Computed values

ordered Hg0.5Cd0.5Te (I-42d, #122) by r2SCAN+rVV10 → magnetic moment per atom 0.00 μ_B/atom
Mn2FeCl7 (P-1, #2) by r2SCAN+rVV10 (remark: the magnetic order is undecided) → magnetic moment per atom 0.00 μ_B/atom
K3As7 (P-3, #147) by DFT-PBE → magnetic moment per atom 0.00 μ_B/atom
Pd3BrCl5 (Cm, #8) by r2SCAN+rVV10 → magnetic moment per atom 0.00 μ_B/atom
KAu (F-43m, #216) by DFT-PBE → magnetic moment per atom 0.00 μ_B/atom
CsAu3O2 (P-3m1, #164) by r2SCAN+rVV10 → magnetic moment per atom 0.00 μ_B/atom
chalcopyrite MgSiN2 (I-42d) by DFT-PBE → magnetic moment per atom 0.00 μ_B/atom
Mg4Pd (P4/nbm, #125) by DFT-PBE → magnetic moment per atom 0.00 μ_B/atom